First-principles data

r2SCAN predicts that RhIr2Sn3 [Amm2] has an enthalpy of formation of -0.33 eV atom⁻¹.